Computed values

crystal & space group & case & method & result \\
\hline
InGaS3 & R3m & (11-20) surface & r2SCAN+rVV10 & VBM depth below vacuum 6.57 eV \\
Ta13S2 & I4/mmm & - & r²SCAN & formation enthalpy -0.28 eV/atom \\
LuBi3O6 & I-42m & element: O, temperature: 1200, vacancies: 2 & PET-MAD corrected by r2SCAN, by classical dynamics & log10 of the O tracer diffusion coefficient (or its upper bound) at 1200 K with 2% O vacancies, from MD with a DFT-corrected potential -5.96 cm²/s; log O-ion conductivity (or upper bound) at 1200 K with 2% O vacancies -0.53 log₁₀ of S/cm \\
CuMoO4 & Cmcm & - & HSE06 & calculated band gap 3.28 eV \\
Na2GeO3 (100) & Cmc21 & - & PBEsol & surface energy 0.41 J/m^2 \\
CaLaLuO4 & Pnma & - & PBE0 & magnetization M 0.00 μ_B/atom \\
CsLiPt8Cd2In13 & P4/nmm & - & r2SCAN+rVV10 & magnetization M 0.00 μ_B/atom \\
Cu2ZnSiSe3S & Cm & - & r²SCAN & calculated smallest direct band-gap energy Eg,dir 1.01 eV \\
KSc3O5 (130) & Cmcm & - & r2SCAN+rVV10 & surface energy 1.04 J/m^2 \\
Ba5Sb3 & P63/mcm & - & r2SCAN+rVV10 & formation enthalpy -1.26 eV/atom \\
Cs2Ti3Bi4Se & R-3m & no spin & r2SCAN+rVV10 & atomic volume 30.3 Å³/atom \\
LaAgAlTaO6 & F-43m & - & r²SCAN & magnetization M 0.00 μ_B/atom \\
Sr3Pt2 (10-11) & R-3 & - & r²SCAN & surface energy 0.55 J/m^2 \\
ZrCuSiAs-type LaZnAsO & - & - & r2SCAN+rVV10 & magnetization M 0.00 μ_B/atom \\
Y2MgSiO6 & P21/c & - & r²SCAN & shear elastic modulus 114 GPa; E 284 GPa \\
ReNiSiP & P63mc & - & r²SCAN & formation enthalpy -0.34 eV/atom \\